Crystal  Space group  System  Method  E_strained − E_unstrained [meV per atom]  Average in-plane normal stress (+ tensile, − compressive) [GPa]
rutile germanium dioxide  P4_2/mnm, tetragonal  -1.2% biaxial strain parallel to (001)  CHGNet 0.3.0 (machine-learned potential)  2.988  -4.153